Simulation summary

Ca5Ga6 (Cmmm) by DFT (r2SCAN) => shortest Ga–Ga distance 2.46 Å, dNN(Ca–Ga) 3.12 Å
LaTiP2 (R-3m) by DFT (r2SCAN) => DOS(EF) 0.56 per eV per atom